{"compound": "Li2O", "space_group": "Fm-3m", "method": "r2SCAN", "Frohlich binding (hole) [meV]": 385, "Frohlich binding (electron) [meV]": 176}
{"compound": "monoclinic GeBr2F10", "space_group": "P21/c", "method": "r2SCAN+rVV10", "mean phonon frequency (Ge) [cm-1]": 300, "mean phonon frequency (Br) [cm-1]": 201, "mean phonon frequency (F) [cm-1]": 310}
{"compound": "monoclinic CrPSe4", "space_group": "C2/m", "method": "r2SCAN+rVV10 and PBEsol+U", "strongest infrared line [cm-1]": 394, "strongest infrared line's intensity [km/mol]": 561, "total infrared intensity [km/mol]": 1258, "highest polar longitudinal frequency [cm-1]": 465}
{"compound": "Y2Ag2SeS3", "space_group": "Cm", "system": "at 300 K", "method": "r2SCAN", "lattice thermal conductivity [W/(m K)]": 1.6, "isotopically pure lattice thermal conductivity [W/(m K)]": 1.6, "lattice thermal conductivity in 100 nm grains [W/(m K)]": 1.2, "lattice thermal diffusivity [mm²/s]": 0.93, "isochoric heat capacity [MJ/(m³ K)]": 1.74, "heat capacity weighted anharmonic linewidth percent of frequency": 4.1}